Computed values

Compound, Symmetry, System, Functional, Result
(112)-oriented Al1 Ge1 Ni4 Zn2 surface, P4/mmm, spin polarisation off, DFT-PBEsol, work function φ 4.9 eV
Ag1 Sb1 Sn1 Te3, P3m1, -, DFT (r2SCAN), volume 30 A^3/atom